Simulation summary

| crystal | symmetry | case | theory | remark | surface energy γ [J/m2] | lab value |
|---|---|---|---|---|---|---|
| V | Pm-3n | (001) surface, 8.9 Å film | MS-PBEl | doubtful: it includes the strain energy of another functional's geometry | 2.79 | V (bcc, Im-3m): mean surface energy = 2.5 J/m² |
| YScAs (yttrium scandium arsenide) | #129 | (100)-oriented surface, film thickness 12.2 Å | PET-MAD-S 1.6 (machine-learned potential) | - | 1.22 | - |
| Au$_4$InSi (gold indium silicide) | #2 | (100)-oriented surface, film thickness 13.4 Å | MACE-MPA-0 (machine-learned potential) | doubtful: the cells may differ in a second way, such as a distortion that only some of them made, so their differences needn't come from the stated change | 0.48 | - |
| intermetallic Ag$_3$Cu | #123 | (110)-oriented surface, film thickness 4.0 Å | HSE | doubtful: it includes the strain energy of another functional's geometry | 0.94 | - |
| intermetallic Ca$_2$Pd$_3$ | #64 | (110)-oriented surface, film thickness 7.0 Å | PET-OMat-S (machine-learned potential) | - | 0.99 | - |
| AcAt$_3$ | #176 | (0001)-oriented surface, film thickness 9.8 Å | GGA-PBEsol | - | 0.28 | - |
| intermetallic Sr$_2$NiCu | #160 | (11-20)-oriented surface, film thickness 6.2 Å | WC | doubtful: it includes the strain energy of another functional's geometry | 0.99 | - |
| TiNiP (titanium nickel phosphide) | #62 | (001)-oriented surface, film thickness 6.9 Å | SevenNet-l3i5 (machine-learned potential) | - | 1.82 | - |
| intermetallic Ba$_4$Sr$_3$Ca$_2$ | #12 | (110)-oriented surface, film thickness 12.5 Å | vdW-DF3-opt2 | doubtful: it includes the strain energy of another functional's geometry | 0.44 | - |
| intermetallic Mg$_2$Sc$_2$Ag$_3$ | #166 | (0001)-oriented surface, film thickness 7.1 Å | vdW-DF | doubtful: it includes the strain energy of another functional's geometry | 0.67 | - |
| intermetallic Ba$_2$SnBi$_2$ | #71 | (001)-oriented surface, film thickness 10.2 Å | r²SCAN+SOC | - | 0.71 | - |
| intermetallic Au$_3$In$_2$Bi$_2$ | #12 | (110)-oriented surface, film thickness 8.1 Å | GGA-PBEsol | doubtful: the cells may differ in a second way, such as a distortion that only some of them made, so their differences needn't come from the stated change | 0.58 | - |
| intermetallic ZrTiCu | #129 | (100)-oriented surface, film thickness 6.1 Å | HISS | doubtful: it includes the strain energy of another functional's geometry | 2.17 | - |
| MgCd$_2$Se$_3$ (magnesium cadmium selenide) | #44 | (010)-oriented surface, film thickness 12.8 Å | PET-OMat-S (machine-learned potential) | - | 0.28 | - |
| half-Heusler ZrPdGe | F-43m | (110) surface, 4.3 Å film | MACE-MPA-0+D3(BJ) (machine-learned potential) | - | 1.93 | - |
| Cr$_2$SbTe$_6$ | #162 | (11-20)-oriented surface, film thickness 3.5 Å | HSE | not the ground state; doubtful: it includes the strain energy of another functional's geometry | 0.26 | - |
| Fe2Ir | C2/m | (001) surface, 17.5 Å film | GGA-PBEsol | - | 2.97 | - |
| Pb3Se2Te | P2/m | (110) surface, 11.4 Å film | SCAN | doubtful: it includes the strain energy of another functional's geometry | 0.39 | - |
| La$_2$Se$_3$ (lanthanum selenide) | #11 | (110)-oriented surface, film thickness 11.3 Å | DFT-LDA | doubtful: it includes the strain energy of another functional's geometry | 0.74 | - |
| intermetallic ZrCoGa | #189 | (10-10)-oriented surface, film thickness 19.8 Å | r²SCAN | - | 2.03 | - |
| ordered TiIn$_{0.5}$Al$_{0.5}$ | #123 | (110)-oriented surface, film thickness 4.1 Å | MACE-MPA-0 (machine-learned potential) | - | 1.35 | - |
| Cd3S2Te | Imm2 | (100) surface, 6.4 Å film | GGA-PBEsol | - | 0.37 | - |
| intermetallic AgIn$_2$Sn$_2$ | #107 | (100)-oriented surface, film thickness 13.0 Å | HSE | doubtful: it includes the strain energy of another functional's geometry | 0.39 | - |
| In$_2$B$_2$PAs$_3$ | #8 | (010)-oriented surface, film thickness 7.5 Å | HSE | doubtful: it includes the strain energy of another functional's geometry | 0.25 | - |
| intermetallic LaAu$_2$ZnGa | #119 | (100)-oriented surface, film thickness 8.6 Å | OFR2 | doubtful: it includes the strain energy of another functional's geometry | 1.10 | - |
| Sr2ScBiO6 | P21/c | (010) surface, 11.6 Å film | HSE | - | 1.19 | - |
| Cu$_3$Si (copper silicide) | #194 | (0001)-oriented surface, film thickness 6.1 Å | SevenNet-0 (machine-learned potential) | - | 0.94 | - |
| ThSe (thorium selenide) | #221 | (110)-oriented surface, film thickness 10.2 Å | HSE | doubtful: it includes the strain energy of another functional's geometry | 1.11 | - |
| ordered W$_{0.6}$Mo$_{0.4}$Ge$_{0.4}$Si$_{1.6}$ | #12 | (001)-oriented surface, film thickness 11.4 Å | PET-OMAD-S (machine-learned potential) | - | 2.12 | - |
| intermetallic TaAu$_5$ | #189 | (10-10)-oriented surface, film thickness 17.1 Å | EAM (force field) | - | 0.97 | - |
| ordered Hf$_{0.5}$Zr$_{0.5}$O$_2$ | #141 | (110)-oriented surface, film thickness 3.6 Å | N12 | doubtful: it includes the strain energy of another functional's geometry | 0.87 | - |
| Fr$_2$Na$_3$Br$_5$ (francium sodium bromide) | #12 | (010)-oriented surface, film thickness 4.7 Å | rMS-RPBEl | doubtful: it includes the strain energy of another functional's geometry | 0.07 | - |